First-principles data

Task: estimate the PBEsol result for YSc2InN4(100) surface in I-4m2, no. 119 (film 6.9 angstroms in thickness).
Answer: electron affinity (EA) 2.88 eV